DFT results

According to PET-OMAD-S (machine-learned potential), trigonal Ge₁₃PbSi₂ (P3m1, trigonal) has a lowest zone-center optical phonon frequency (negative if imaginary) of 21.23 cm^-1. At the PET-OMat-S (machine-learned potential) level, tetragonal strontium platinum zinc antimonide (Sr₂Pt₃ZnSb₄) (P-4m2, tetragonal) shows a lowest zone-center optical phonon frequency (negative if imaginary) of -57.55 cm^-1. According to MACE-MPA-0 (machine-learned potential), trigonal CrRuGa intermetallic (P3m1, trigonal) has a lowest zone-center optical phonon frequency (negative if imaginary) of 122.5 cm^-1. According to PET-OMat-S+D3(BJ) (machine-learned potential), Hg2Cd4S2Te3Se (Cm) has a lowest zone-center optical phonon frequency (negative if imaginary) of 11.93 cm^-1. According to BLYP, cubic lead niobium iridium oxide (Pb₂NbIrO₆) (Fm-3m, cubic) has a lowest zone-center optical phonon frequency (negative if imaginary) of -129.5 cm^-1. According to DFT (PBEsol), monoclinic IKO₃ (P2₁/m, monoclinic) has a lowest zone-center optical phonon frequency (negative if imaginary) of 40.13 cm^-1, a one-third of the trace of the high-frequency dielectric tensor of 3.215 and an isotropically averaged refractive index n(λ → ∞) of 1.793. Experiment gives IKO3 (triclinic, P1) a refractive index of 1.828 (single crystal, at 500 nm, middle principal value). According to vdW-DF2, CdGaAsSe (R3m) has a lowest zone-center optical phonon frequency (negative if imaginary) of 42.49 cm^-1. According to EAM (force field), cubic AgW₃ intermetallic (Fm-3m, cubic) (constrained to the FeW₃ lattice) has a lowest zone-center optical phonon frequency (negative if imaginary) of 189.0 cm^-1. At the SevenNet-0 (machine-learned potential) level, tetragonal V₂NbCo₃ intermetallic (P4/mmm, tetragonal) (remark: doubtful: it relaxed to a cell whose proportions differ from the given one's by over 8%) shows a lowest zone-center optical phonon frequency (negative if imaginary) of -61.47 cm^-1. According to EAM (force field), monoclinic Co₄PtNi₃ intermetallic (C2/m, monoclinic) has a lowest zone-center optical phonon frequency (negative if imaginary) of 69.64 cm^-1. At the PET-OMat-S (machine-learned potential) level, tetragonal FePt₉Cu₂ intermetallic (P4/mmm, tetragonal) shows a lowest zone-center optical phonon frequency (negative if imaginary) of 52.90 cm^-1. At the MACE-MPA-0 (machine-learned potential) level, Be3Cd3SeTe5 (P3m1) shows a lowest zone-center optical phonon frequency (negative if imaginary) of 19.06 cm^-1. At the PET-OMat-S (machine-learned potential) level, tetragonal copper tungsten silicide (Cu₅WSi₄) (P4/mmm, tetragonal) shows a lowest zone-center optical phonon frequency (negative if imaginary) of 43.68 cm^-1. According to DFT (PBEsol), orthorhombic LuZr₄In intermetallic (Cmmm, orthorhombic) has a lowest zone-center optical phonon frequency (negative if imaginary) of 84.49 cm^-1. According to DFT (PBEsol), NaK5P2 (P3m1) has a lowest zone-center optical phonon frequency (negative if imaginary) of 46.50 cm^-1. According to vdW-DF-cx, cubic magnesium zirconium nitride (MgZr₃N) (Pm-3m, cubic) has a lowest zone-center optical phonon frequency (negative if imaginary) of 174.3 cm^-1. According to EAM (force field), Co4Pt3 (I4/mmm) has a lowest zone-center optical phonon frequency (negative if imaginary) of 57.47 cm^-1. At the DFT (PBEsol) level, rhombohedral Ag₃S₃TeV (R3m, rhombohedral) shows a lowest zone-center optical phonon frequency (negative if imaginary) of 41.97 cm^-1. According to DFT (PBEsol), tetragonal In₂Ag₂Sn₃ intermetallic (I4/mmm, tetragonal) has a lowest zone-center optical phonon frequency (negative if imaginary) of 17.45 cm^-1. According to DFT (PBEsol), rhombohedral MgSeTe₃Zn₃ (R3m, rhombohedral) has a lowest zone-center optical phonon frequency (negative if imaginary) of 34.34 cm^-1. According to PET-OMat-S (machine-learned potential), Sc5PdAl4 (P4/mmm) has a lowest zone-center optical phonon frequency (negative if imaginary) of 71.94 cm^-1. According to PET-OMat-S (machine-learned potential), ZrAgGe2 (P4/nmm) has a lowest zone-center optical phonon frequency (negative if imaginary) of 73.39 cm^-1. At the GFN1-xTB (tight binding) level, VRu8 (I4/mmm) shows a lowest zone-center optical phonon frequency (negative if imaginary) of 113.8 cm^-1. According to DFT (PBEsol), TiNbSi2As2 (P4mm) has a lowest zone-center optical phonon frequency (negative if imaginary) of 124.1 cm^-1.